compound & space group & system & method & surface energy [J/m²] \\
\hline
Ti₂CuH₂ (100) surface & #139 & 9.3 Å film & DFT-PBEsol & 2.0 \\